Simulation summary

lead hafnate (space group R-3c, No. 167) / r²SCAN / formation energy: -2.8 eV/atom
AcRhO3 (space group Pnma) / r2SCAN+rVV10 / formation energy: -2.4 eV/atom
Cu3Ge2Nb2O12 (space group Pn-3, No. 201) / r2SCANh / formation energy: -1.9 eV/atom
BiTi2O4 (space group Cc) / r²SCAN / formation energy: -2.8 eV/atom
Cu2Ge2Th (space group I4/mmm, No. 139) / r²SCAN / formation energy: -0.5 eV/atom
HfN3Sc2 (space group P6_3/mmc, No. 194) / r²SCAN / formation energy: -2.1 eV/atom
Cd4S7SeZn4 (space group P1, No. 1) / r2SCAN+rVV10 / formation energy: -0.9 eV/atom
AgRhO3 (space group R-3) / r²SCAN / formation energy: -0.6 eV/atom
As5Zr4 (space group R-3m, No. 166) / r²SCAN / formation energy: -1.1 eV/atom
Tl3InZr2O10 (space group Pmn21) / r²SCAN / formation energy: -2.0 eV/atom
Cu3SbTe (space group P4/nmm, No. 129) / r²SCAN / formation energy: 0.0 eV/atom
La9Rh2Te7 (space group Immm, No. 71) / r2SCAN+rVV10 / formation energy: -1.6 eV/atom
silver sulfide bromide (space group Cm, No. 8), non-spin-polarized / r2SCANh / formation energy: -0.3 eV/atom
LaN3Zr2 (space group P6_3/mmc, No. 194) / r²SCAN / formation energy: -1.8 eV/atom
FeNi23O30Zn6 (space group Cm, No. 8) / r2SCAN+U / formation energy: -1.3 eV/atom
stannite Cu2GeHgTe4 (space group I-42m, No. 121) / r²SCAN / formation energy: -0.1 eV/atom
monoclinic Cu2S3Si / HSE / formation energy: -0.6 eV/atom
AlInN2 (space group Pna2_1, No. 33) / r2SCAN+rVV10 / formation energy: -0.9 eV/atom
Be6H12Hg (space group R-3, No. 148) / r2SCAN+rVV10 / formation energy: 0.0 eV/atom
AuS2Tl (space group P4/mbm, No. 127) / HSE / formation energy: -0.2 eV/atom
Hf4N6Na4Pt (space group P2/m, No. 10) / r²SCAN / formation energy: -1.3 eV/atom
NaS3Sc2 (space group P6_3/mmc, No. 194) / r²SCAN / formation energy: -2.0 eV/atom
AlCo3Si5 (space group C2/c, No. 15) / r²SCAN / formation energy: -0.4 eV/atom
Ag16AlB7Ga8O32 (space group I-4, No. 82) / r2SCANh / formation energy: -1.5 eV/atom